First-principles data

KNaCdS2 in P2/c, #13, using the KAgCdS2 cell parameters; r²SCAN; average nearest-neighbor distance 2.640 Å; mean distance between the sodium site and the 2 closest atoms 2.482 Å
Sc2Co3Ga in R-3m, #166, uniaxially strained by +1% along [1-100]; PET-OMat-S (machine-learned potential); mean atomic volume 14.3 A^3/atom
AgSn2Te3 in Immm, #71, uniaxially strained by +3% along [010]; HSE03; density of states within about 0.2 eV of the Fermi energy 0.373 states/eV per atom; strain energy per atom 6.169 meV per atom; σ (uniaxial, tension positive) 2.214 GPa
ReAg8 in I4/mmm, #139, using the RePt8 cell parameters; HSEsol; density of states within about 0.2 eV of the Fermi energy 0.336 states/eV per atom; spin polarization near the Fermi level -37.95 %; maximum local spin moment 2.489 Bohr magnetons
Sb3GaS4Te2 in Cm, #8; SOGGA; E_f -0.09 eV/atom
NbAgCo3Ni in R3m; MACE-MPA-0 (machine-learned potential); polycrystalline shear modulus in the Voigt-Reuss-Hill approximation 87.57 GPa; Hill-averaged Young's modulus 229.6 GPa; highest zone-center phonon frequency of the computed cell 304.8 cm-1; ΔE_mix vs. F-43m NbAgCo4 and F-43m NbAgNi4 5.764 meV per atom; polycrystalline Poisson's ratio ν (Hill average) 0.311; vL (polycrystal) 5.825 km/s
antimony pentaselenide in C2/c, #15; r²SCAN; E_f -0.02 eV/atom
Ba3SrNb2O9 in P-3m1, #164; PBEsol; average ε∞ 4.580; mean long-wavelength refractive index 2.140; birefringence (ne − no) -0.109